We ran HSE06-D3//r²SCAN+rVV10 on N$_2$ adsorbed on a freestanding MoS$_2$ monolayer with one S vacancy per 16 top-layer S sites (associative (non-dissociative) adsorption at 0.72 nm⁻²) (remark: not checked against measurements) and found that its ΔE$_{ads}$ (negative means binding) is -0.20 eV. When CH$_3$_ad on N-term. ε-TaN(10$\bar{1}$1) is calculated with optB88-vdW//rev-vdW-DF2 (remark: the same calculation in rev-vdW-DF2 missed its lab check), the binding energy to the surface (negative if bound) is -2.77 eV and the formation energy w.r.t. CH$_4$(g) + H$_2$(g) is -0.36 eV. We ran rev-vdW-DF2 on atomic hydrogen on the nickel/silicon-terminated NiSi(111) surface precovered with chlorine at 3.5 atoms/nm² (slab cell with a surface area of 1.16 nm²) (remark: the layer rearranges into a higher form than its reference, and a lower one may exist) and found that its net QTAIM charge on the adsorbate is -0.61 e, its adsorbate-induced work function change is -0.06 eV and its wavenumber of the stiffest harmonic adsorbate mode is 2035 cm⁻¹. We ran RPBE//rev-vdW-DF2 on the (201) surface plane of cubic PdAl (#198) (outer planes as cut: Al/Al/Pd/Pd at depths of 0.0/0.3/0.5/0.7 Å) (remark: not checked against measurements) and found that its workfunction is 4.28 eV. We ran RPBE//r²SCAN+rVV10 on the reaction Hf* + 4 F* + 4 SiCl4(g) → Hf vacancy + HfCl4(g) + 4 SiFCl3(g) at a top Hf atom (originally bonded to 6 F) on HfF4(100) (1.52 nm² cell) (remark: r2SCAN+rVV10 missed its lab check on which materials etch) and found that its energy change of the overall reaction per etched atom is -0.14 eV. When tetragonal tungsten disilicide (WSi$_2$) (#139) (C11b-type, uniaxial deformation normal to the (100) plane, zero transverse strain) is calculated with r²SCAN (remark: past the first instability in r2SCAN), the effective elastic modulus of the slowest sound wave at tensile strain ε = 18% is 24.6 GPa. We ran r²SCAN+rVV10 on free-standing Al$_2$O$_3$(100) (θ parent phase, C2/m, thickness of 6 cation layers) (planes indexed in a 11.8 × 2.9 × 5.6 Å lattice, (2×1) surface mesh, loading of 2 HF/33 Å² on each face) (remark: not checked against measurements) and found that its mean Bader charge of the cations in cation layer 1, counted inward from the surface and averaged over the two faces is 2.51 e, its mean Bader charge of the cations in cation layer 2, counted inward from the surface and averaged over the two faces is 2.50 e and its mean Bader charge of the cations in cation layer 3, counted inward from the surface and averaged over the two faces is 2.51 e. We ran ωB97X-D3(BJ) on gaseous SnMe3(acac) (name: (acetylacetonato)trimethyltin) and found that its shortest center-to-ligand Sn-C distance is 2.123 angstrom, its longest Sn(center)–C(ligand) distance is 2.145 angstrom, its shortest center-to-ligand Sn-O distance is 2.079 angstrom, its longest Sn(center)–O(ligand) distance is 2.425 angstrom, its C-Sn-C bond angle (min.) is 107 degrees and its ∠(C–Sn–C)_max is 124 degrees. When an O atom (bonded to 3 In and 1 Zn; 3.74 Å from the defect) at interstitial H (charge -1; as H on metal; nearest metals Zn at 1.7 Å, In at 2.0 Å, In at 3.0 Å, Zn at 3.1 Å and In at 3.5 Å) in amorphous 5:1:3 indium-gallium-zinc oxide is calculated with HSE06 on r²SCAN geometries (remark: such values missed their lab check; a learned potential made the glass; usually not the lowest form at this charge), the NQCC C_Q for ¹⁷O is 1.15 MHz. We ran optB88-vdW//r²SCAN+rVV10 on the reaction [C2H3O2]* + WF6 → F* + [C2H3O2]WF5* at a full inhibitor layer of acetic acid (bound by AcOH → C2H3O2* + ½ H2; 5.6 per nm²), less one molecule per cell, on bare TiN(100) (1.78 nm² cell) (remark: not checked against measurements; other bonds change too) and found that its reaction energy from the separated reactants to the adsorbed products is -0.83 eV. When Zn solute at the (11$\bar{2}$4)[1$\bar{1}$00] symmetrical tilt grain boundary in hcp Ru (1 solute atom per 0.65 nm²) is calculated with PBEsol (remark: the same calculation in r2SCAN missed its lab check), the minimum segregation energy over all sites, relative to a substitutional site in bulk Ru (negative if bound) is -0.75 eV. When Hf on Al's site in wurtzite AlN (P63mc) (charge +1, no free-carrier scattering, 1e20 defects/cm³, averaged over directions) is calculated with PBEsol (partly with r²SCAN force constants) + T-matrix and Boltzmann transport (remark: the same calculation in r2SCAN missed its lab check on dopants that give free carriers; the defect's scattering is probably a little low), the lattice thermal conductivity at 300 K with a boundary scattering length of 20 nm is 27.9 W/mK, the lattice thermal conductivity at 300 K with a boundary scattering length of 100 nm is 55.3 W/mK and the lattice thermal conductivity at 300 K with a boundary scattering length of 1000 nm is 78.6 W/mK. We ran DD-PBE0 on the N dopant at the O site of amorphous In-Ga-O with cation ratio In:Ga = 3:1 (parent site O, CN = 4: Ga (1.85 Å), In (2.17, 2.31, 2.32 Å)) (remark: a learned potential made the glass; not checked against measurements, and a related check on crystals missed; one site in one model; includes a lasting rearrangement of the glass) and found that its trap depth E$_c$ − E$_t$ (+1/−1) is 0.94 eV and its trap level E$_t$ − E$_v$ (+1/−1) is 2.04 eV. We ran ωB97M-V without VV10//ωB97X-D3(BJ) on gaseous MgCl (name: magnesium monochloride) and found that its magnitude of the dipole moment is 3.64 D. We ran rev-vdW-DF2 on monolayer GaS on a polar monolayer of α-In2Se3-type Ga2S3 (1×1 on 1×1 cells, the polar layer strained to fit, the polar layer's dipole away from GaS, which lies on its sixfold side) (remark: not checked against measurements) and found that its VB edge position relative to E$_{vac}$ on the upper side is -6.328 eV and its energy of the conduction band bottom with the top-side vacuum level set to zero is -5.152 eV. We ran r²SCAN+rVV10 on the reaction Al* + 3 F* + 2 Zn(C2H5)2(g) → AlF(C2H5)2(g) + 2 ZnF(C2H5)(g) at the added Al atom (originally bonded to 5 F) on α-AlF$_3$(01$\bar{1}$2) decorated with a single added AlF$_3$ unit (1.92 nm² slab cell) (remark: this method missed its lab check on which materials etch) and found that its energy change of the overall reaction per etched atom is 4.88 eV.